tetragonal ordered ZrPdCuGa<sub>0.5</sub>Al<sub>0.25</sub>In<sub>0.25</sub> (I-42m) by DFT (LDA) => electronic DOS in a window of about ±0.4 eV centered on the Fermi energy 0.417 states/eV per atom
rhombohedral intermetallic Pt<sub>6</sub>Zn<sub>8</sub>Al (R-3), neutral interstitial C, 30-atom cell by HISS => electronic DOS in a window of about ±0.4 eV centered on the Fermi energy 0.283 states/eV per atom
orthorhombic intermetallic Mg<sub>2</sub>LaPd (Cmcm) by DFT (LDA) => electronic DOS in a window of about ±0.4 eV centered on the Fermi energy 0.609 states/eV per atom
YScCTe (P63mc) by DFT (r2SCAN) => electronic DOS in a window of about ±0.4 eV centered on the Fermi energy 0.160 states/eV per atom
cubic intermetallic Pt<sub>7</sub>Al (Fm-3m), Ge substitutional on Al, 1 in 4 by r²SCAN+SOC => electronic DOS in a window of about ±0.4 eV centered on the Fermi energy 0.900 states/eV per atom
cubic intermetallic SrLaAuIn (F-43m), neutral In vacancy, 32-atom cell by DFT (r2SCAN) => electronic DOS in a window of about ±0.4 eV centered on the Fermi energy 0.601 states/eV per atom
tetragonal intermetallic RuSn<sub>2</sub> (I4/mcm), W substitutional on Sn, 25% W by DFT (LDA) => electronic DOS in a window of about ±0.4 eV centered on the Fermi energy 0.590 states/eV per atom
monoclinic indium gold bismuth antimonide (In<sub>3</sub>Au<sub>6</sub>BiSb<sub>2</sub>) (Cm) by MVS => electronic DOS in a window of about ±0.4 eV centered on the Fermi energy 0.344 states/eV per atom
orthorhombic intermetallic Sr<sub>2</sub>Al<sub>3</sub> (Cmcm) by hybrid DFT (HSE06) => electronic DOS in a window of about ±0.4 eV centered on the Fermi energy 0.485 states/eV per atom
tetragonal strontium scandium antimonide (SrScSb) (I4/mmm), neutral Sb vacancy, 30-atom cell by hybrid DFT (HSE06) => electronic DOS in a window of about ±0.4 eV centered on the Fermi energy 0.856 states/eV per atom
monoclinic Mo<sub>4</sub>Al<sub>4</sub>B<sub>15</sub>C (Cm) by DFT (PBEsol) => electronic DOS in a window of about ±0.4 eV centered on the Fermi energy 0.287 states/eV per atom
tetragonal intermetallic MgY<sub>2</sub>Ni (P4/mmm), neutral Mg self-interstitial, 32-atom cell by DFT (LDA) => electronic DOS in a window of about ±0.4 eV centered on the Fermi energy 0.750 states/eV per atom
rhombohedral intermetallic CaScAu<sub>4</sub>Al<sub>2</sub> (R-3m) by r²SCAN+SOC => electronic DOS in a window of about ±0.4 eV centered on the Fermi energy 0.376 states/eV per atom
TaW3S7Se (Cm), Br substituting for S (site 2 of 7), 1 in 14 by optB88-vdW (remark: doubtful: the average over energy may be far from the value at the Fermi level itself, and can even change the other way) => electronic DOS in a window of about ±0.4 eV centered on the Fermi energy 0.233 states/eV per atom
Ba2YSnO6 (Fm-3m, #225) by OFR2 => electronic DOS in a window of about ±0.4 eV centered on the Fermi energy 0.778 states/eV per atom
orthorhombic intermetallic La<sub>2</sub>Au<sub>3</sub>Cu (Pmm2) by hybrid DFT (HSE06) => electronic DOS in a window of about ±0.4 eV centered on the Fermi energy 0.575 states/eV per atom
HfTiNi2Cu2Ga2 (P-4m2), neutral Hf-on-Cu antisite, 32-atom cell by DFT (r2SCAN) => electronic DOS in a window of about ±0.4 eV centered on the Fermi energy 0.414 states/eV per atom
Zr5TaC2N4 (P-6m2), neutral Ta vacancy, 48-atom cell by r²SCAN-L => electronic DOS in a window of about ±0.4 eV centered on the Fermi energy 0.264 states/eV per atom
monoclinic intermetallic TiPd<sub>4</sub>Au<sub>3</sub> (C2/m), Cu substitutional on Au (next to 4 Au and 8 Pd), 1 in 12 by DFT (r2SCAN) => electronic DOS in a window of about ±0.4 eV centered on the Fermi energy 0.489 states/eV per atom
monoclinic Sn<sub>2</sub>Ge<sub>7</sub>C<sub>3</sub> (Cm), neutral Ge vacancy (site 2 of 7), 48-atom cell by r²SCAN+SOC => electronic DOS in a window of about ±0.4 eV centered on the Fermi energy 0.145 states/eV per atom
trigonal sodium barium tantalum oxide (NaBa<sub>2</sub>Ta<sub>3</sub>O<sub>9</sub>) (P-3m1), neutral Ta self-interstitial, 30-atom cell by DFT (PBEsol) => electronic DOS in a window of about ±0.4 eV centered on the Fermi energy 0.232 states/eV per atom
cubic uranium monoantimonide (Pm-3m), As substitutional on Sb, 1 in 16 by DFT (LDA) => electronic DOS in a window of about ±0.4 eV centered on the Fermi energy 2.792 states/eV per atom, spin polarization around the Fermi energy 70.24 %, net μ<sub>spin</sub> per cell 40.7 μB, maximum atom-resolved spin moment 2.162 μB
tetragonal cobalt distannide (I4/mcm), Hf substitutional on Co, 1 in 8 by vdW-DF3-opt1 => electronic DOS in a window of about ±0.4 eV centered on the Fermi energy 0.616 states/eV per atom
monoclinic zirconium niobium chromium carbide (ZrNb<sub>4</sub>CrC<sub>6</sub>) (P2/m) by HSE12s (remark: not the ground state) => electronic DOS in a window of about ±0.4 eV centered on the Fermi energy 0.227 states/eV per atom, spin polarization around the Fermi energy 3.62 %, maximum atom-resolved spin moment 2.748 μB